DFT results

We ran DFT (LDA) on Al₂CoFe (Fm3̄m) (5 GPa) (remark: without LO-TO splitting) and found that its highest Γ-point phonon frequency is 392 1/cm.